First-principles data

amorphous multicomponent oxide with In, Ga and Zn cations in a mole ratio of 2:1:3, 90 O atoms, pristine structure from quench run 7 by DFT-r2SCAN (remark: not checked against measurements; a learned potential made the glass) → initial-state σ(ΔE$_B$) of O 1s across atoms 0.33 eV, minimum initial-state ΔBE(O 1s) referenced to the average BE -0.74 eV, highest O 1s binding energy shift from the atoms' average in the initial-state approximation 0.89 eV